We ran SevenNet-l3i5 (machine-learned potential) on rhombohedral Mg4Ag3Ge (R-3m) and found that its elastic modulus C44 is 8.78 GPa, its Poisson's ratio (Voigt–Reuss–Hill average) is 0.431, its vL (polycrystal) is 3.739 km s⁻¹, its transverse acoustic velocity vT in polycrystalline form is 1.299 km s⁻¹ and its Debye temperature (elastic) is 165.2 K.